DFT results

When the reaction CF3C(O)CC(CF3)O* → CC(CF3)O* + CF3CO* on Ir(100) is calculated with optB88-vdW//rev-vdW-DF2 (remark: not checked against measurements), the reaction energy relative to isolated adsorbed species, without coadsorbate interactions is -0.19 eV.
When a Zn atom (bonded to 4 O; 3.54 Å from the defect) at an O vacancy (charge +2; the missing O was bonded to 1 Ga and 2 Zn; nearest metals Zn at 1.7 Å, Ga at 2.6 Å, Zn at 3.1 Å, Zn at 3.2 Å and Ga at 3.3 Å) in amorphous GaZnO_x (Ga/Zn = 1/2) is calculated with r2SCAN meta-GGA (remark: not checked against measurements; a learned potential made the glass; without the cell's charged background, about 0.2 eV higher per unit of positive charge; with the core hole its sign may differ), the initial-state contribution to the Zn 1s binding energy shift from the average over Zn atoms in the defect-free film is 0.13 eV and the Zn 1s binding energy shift without final-state effects, relative to the same atom in the absence of the defect is 0.11 eV.
We ran r²SCAN+rVV10 on the removal of one surface atom as WBr4(g) on Br adsorbed on clean W(110), coverage 7.1 nm⁻² (lateral cell area of 0.85 nm²) (remark: not checked against measurements; an upper bound) and found that its E_rem, lowest value among the sites found, any ligands sourced from the surface is 9.91 eV.
When a Mn dopant on a Li site (Mn(Li)) in ferroelectric lithium metaniobate (best-case growth conditions for incorporation, μ_Mn = -0.5 eV and μ_Li = -1.75 eV with the elemental standard states as zero) is calculated with r²SCAN with HSE06 band edges (remark: an unsure finite-size correction; not checked against measurements), the E_f(q = +6, EF = E_VBM) is -11.33 eV.